Computed values

Within DFT-PBEsol, the band of the symmetric Ge-H stretch of GeH3 bonded to Si (one mode per cell) at the reacting site before the step GeH3* → GeH* + H2(g) (at two bonded surface atoms (Si-GeH3 and Si-H)) on otherwise hydrogen-covered silicon (110) face (in-plane cell area of 1.3 nm²) is found to have a harmonic normal-mode frequency of 2052 1/cm.